AsLaNZn (P6₃mc), neutral N vacancy defect, 32-atom cell by r2SCAN meta-GGA -> maximum host-atom displacement 0.595 Å